| Crystal | System | Functional | Remark | Result |
|---|---|---|---|---|
| Ru(0001) (clean surface) | reaction [C2H5S]* + Ru(EtCp)2 → EtCp* + [C2H5S]Ru(EtCp) (Ru(EtCp)2 = bis(ethylcyclopentadienyl)ruthenium) at a full inhibitor layer of ethanethiol (bound by EtSH → C2H5S* + ½ H2; 6.3 per nm²), 10 Pa gas pressure, 1.57 nm² cell | transition-state theory on optB88-vdW//r2SCAN+rVV10 | not checked against measurements; a structure isn't fully relaxed; an inhibitor lifts off the surface, over an unknown barrier; from a constrained structure, not a true saddle; the final products' energy is unknown; with estimated vibrations | lg(r_net / s⁻¹) per site, competing pathways excluded, T = 150 °C -55.1; lg(r_net / s⁻¹) per site, competing pathways excluded, T = 250 °C -44.9; lg(r_net / s⁻¹) per site, competing pathways excluded, T = 350 °C -37.9 |
| W(110) (clean surface) | reaction Hf(NMe2)4 → C8H23HfN4* + H* (by C-H scission; Hf(NMe2)4 = tetrakis(dimethylamido)hafnium) at a full inhibitor layer of isopropanol (bound by iPrOH → C3H7O* + ½ H2; 4.0 per nm²), 10 Pa gas pressure, 1.48 nm² cell | transition-state theory on r2SCAN+rVV10 | not checked against measurements; assumes that the H is carried off; other bonds change too; with estimated vibrations | lg(r_net / s⁻¹) per site, competing pathways excluded, T = 150 °C -13.5; lg(r_net / s⁻¹) per site, competing pathways excluded, T = 250 °C -12.2; lg(r_net / s⁻¹) per site, competing pathways excluded, T = 350 °C -11.3 |
| a-SiO2 (4.1 OH/nm²) | reaction O-H* + Mo(PhEt)2 → O-Mo(PhEt)(PhEt·H)* (Mo(PhEt)2 = bis(ethylbenzene)molybdenum) at a full inhibitor layer of (dimethylamino)trimethylsilane (bound by SiMe3(NMe2) + H* → SiC3H9* + C2H7N; 2.8 per nm²), less one molecule per cell,, 10 Pa gas pressure, 1.45 nm² cell | transition-state theory on ωB97M-V//r2SCAN+rVV10 | not checked against measurements; a spectator ligand has slipped on or left its metal; from a constrained structure, not a true saddle; one patch of a glass that a learned potential made; the slab has a lower form; with estimated vibrations | lg(r_net / s⁻¹) per site, competing pathways excluded, T = 150 °C -22.5; lg(r_net / s⁻¹) per site, competing pathways excluded, T = 250 °C -18.6; lg(r_net / s⁻¹) per site, competing pathways excluded, T = 350 °C -15.9 |
| a-Si3N4 surface bearing 4.3 NH2 groups and 4.3 NH groups per nm² | reaction [C5H9O2]* + Hf(NMe2)4 → NMe2* + [C5H9O2]Hf(NMe2)3 (Hf(NMe2)4 = tetrakis(dimethylamido)hafnium) at a full inhibitor layer of pivalic acid (bound by tBuCOOH + NH2* → C5H9O2* + NH3; 3.4 per nm²), less one molecule per cell,, 10 Pa gas pressure, 1.16 nm² cell | transition-state theory on r2SCAN+rVV10 | not checked against measurements; from a constrained structure, not a true saddle; its edge-sharing tetrahedra may be unusually reactive; one patch of a glass that a learned potential made; the final products' energy is unknown; the slab has a lower form; with estimated vibrations | lg(r_net / s⁻¹) per site, competing pathways excluded, T = 150 °C -41.3; lg(r_net / s⁻¹) per site, competing pathways excluded, T = 250 °C -34.7; lg(r_net / s⁻¹) per site, competing pathways excluded, T = 350 °C -30.2 |
| a-Al2O3 (7.2 OH/nm²) | reaction CF3COOH → C2O2F3* + H*, 10 Pa gas pressure, 1.11 nm² cell | transition-state theory on HSE06-D3(BJ)//r2SCAN+rVV10 | r2SCAN+rVV10 missed its lab check on sticking probabilities; no saddle was found; one patch of a glass that a learned potential made; the product can fall back, so it assumes a further step that takes 1 s; the slab has a lower form | lg(r_net / s⁻¹) per site, competing pathways excluded, T = 150 °C 4.3; lg(r_net / s⁻¹) per site, competing pathways excluded, T = 250 °C 1.6; lg(r_net / s⁻¹) per site, competing pathways excluded, T = 350 °C -0.9; lg(r_net / s⁻¹) per site, competing pathways excluded, T = 450 °C -2.7 |
| a-HfO2 (6.7 OH/nm²) | reaction HfCl4 → HfCl3* + Cl* at a full inhibitor layer of 3-hexyne (bound by hexyne + H* → C6H11*; 2.5 per nm²), 10 Pa gas pressure, 1.19 nm² cell | transition-state theory on HSE06-D3(BJ)//r2SCAN+rVV10 | not checked against measurements; a lower path may exist; from a constrained structure, not a true saddle; includes a rearrangement of the surface; one patch of a glass that a learned potential made; the product can fall back, so it assumes a further step that takes 1 s; the top may be a constrained point on the way into the layer; with estimated vibrations | lg(r_net / s⁻¹) per site, competing pathways excluded, T = 150 °C -5.9; lg(r_net / s⁻¹) per site, competing pathways excluded, T = 250 °C -3.3; lg(r_net / s⁻¹) per site, competing pathways excluded, T = 350 °C -3.5 |
| pristine TiN(100) | reaction [C5H7O2]* + Ru(dmbd)(CO)3 → [C5H7O2]Ru(dmbd)(CO)2* + CO (Ru(dmbd)(CO)3 = tricarbonyl(2,3-dimethylbutadiene)ruthenium) at a full inhibitor layer of acetylacetone (enol) (bound by Hacac → C5H7O2* + ½ H2; 3.4 per nm²), 10 Pa gas pressure, 1.78 nm² cell | transition-state theory on r2SCAN+rVV10 | not checked against measurements; from a constrained structure, not a true saddle; its electronic state is in doubt; the final products' energy is unknown; with estimated vibrations | lg(r_net / s⁻¹) per site, competing pathways excluded, T = 150 °C -61.3; lg(r_net / s⁻¹) per site, competing pathways excluded, T = 250 °C -50.2; lg(r_net / s⁻¹) per site, competing pathways excluded, T = 350 °C -42.7 |
| a-Ta2O5 (4.7 OH/nm²) | reaction C4H12NOSi* + H2O → C4H13NOSi + OH* at a full inhibitor layer of bis(dimethylamino)dimethylsilane (bound by SiMe2(NMe2)2 + H* → SiC4H12N* + C2H7N; 3.1 per nm²), 10 Pa gas pressure, 1.27 nm² cell | transition-state theory on ωB97M-V//r2SCAN+rVV10 | r2SCAN+rVV10 missed its lab check on layers' densities and losses; a lower path may exist; one patch of a glass that a learned potential made; the loss may only thin the layer; the products lie above the transition state; the slab has a lower form | lg(r_net / s⁻¹) per site, competing pathways excluded, T = 150 °C -8.1; lg(r_net / s⁻¹) per site, competing pathways excluded, T = 250 °C -5.1; lg(r_net / s⁻¹) per site, competing pathways excluded, T = 350 °C -3.3; lg(r_net / s⁻¹) per site, competing pathways excluded, T = 450 °C -2.3 |
| hydroxylated m-ZrO2(-111) with 4.5 bridging OH/nm² | reaction O-H* + Ru(tmm)(CO)3 → O-Ru(CO)3(tmm·H)* (Ru(tmm)(CO)3 = tricarbonyl(trimethylenemethane)ruthenium) at a full inhibitor layer of butanal (bound by butanal + H* → C4H9O*; 3.0 per nm²), 10 Pa gas pressure, 1.33 nm² cell | transition-state theory on HSE06-D3(BJ)//r2SCAN+rVV10 | not checked against measurements; from a constrained structure, not a true saddle; the product can fall back, so it assumes a further step that takes 1 s; the true top may be higher; with estimated vibrations | lg(r_net / s⁻¹) per site, competing pathways excluded, T = 150 °C -25.3; lg(r_net / s⁻¹) per site, competing pathways excluded, T = 250 °C -23.1; lg(r_net / s⁻¹) per site, competing pathways excluded, T = 350 °C -21.5 |
| Cu(111) (clean surface) | reaction HfCl4 → HfCl3* + Cl* at a full inhibitor layer of pyridine (bound by pyridine → C5H4N* + ½ H2; 4.7 per nm²), less one molecule per cell,, 10 Pa gas pressure, 1.48 nm² cell | transition-state theory on r2SCAN+rVV10 | not checked against measurements; from a constrained structure, not a true saddle; the inhibitors move aside, over an unknown barrier; the product can fall back, so it assumes a further step that takes 1 s; the top may be a constrained point on the way into the layer; with estimated vibrations | lg(r_net / s⁻¹) per site, competing pathways excluded, T = 150 °C -3.7; lg(r_net / s⁻¹) per site, competing pathways excluded, T = 250 °C -5.3; lg(r_net / s⁻¹) per site, competing pathways excluded, T = 350 °C -6.4 |
| OH-covered Cu2O(100) (5.6 bridging OH per nm²), a model for native Cu oxide | reaction O-H* + Ru(acac)2(CO)2 → O-Ru(acac)(CO)2* + Hacac (Ru(acac)2(CO)2 = bis(acetylacetonato)dicarbonylruthenium), 10 Pa gas pressure, 1.43 nm² cell | transition-state theory on optB88-vdW//r2SCAN+rVV10 | r2SCAN+rVV10 missed its lab check on sticking probabilities; a higher saddle may lie on the way; an unconfirmed saddle; from a constrained structure, not a true saddle | lg(r_net / s⁻¹) per site, competing pathways excluded, T = 150 °C -4.7; lg(r_net / s⁻¹) per site, competing pathways excluded, T = 250 °C -4.5; lg(r_net / s⁻¹) per site, competing pathways excluded, T = 350 °C -4.4; lg(r_net / s⁻¹) per site, competing pathways excluded, T = 450 °C -4.3 |
| bare Mo(110) | reaction MoOCl4 → MoCl4* + O* at a full inhibitor layer of butylphosphonic acid (bound by BuPO3H2 → PC4H10O3* + ½ H2; 5.9 per nm²), 1.54 nm² cell, gas at 10 Pa | transition-state theory on rev-vdW-DF2//r2SCAN+rVV10 | not checked against measurements; each molecule is taken to wait as the bound ion; from a constrained structure, not a true saddle; its electronic state is in doubt; other bonds change too; the adsorbed precursor is ionized, so this holds only at about one per cell; the final products' energy is unknown; the inhibitors move aside, over an unknown barrier; the top may be a constrained point on the way into the layer; with estimated vibrations | lg(r_net / s⁻¹) per site, competing pathways excluded, T = 250 °C -70.7; lg(r_net / s⁻¹) per site, competing pathways excluded, T = 400 °C -53.7; lg(r_net / s⁻¹) per site, competing pathways excluded, T = 550 °C -43.9 |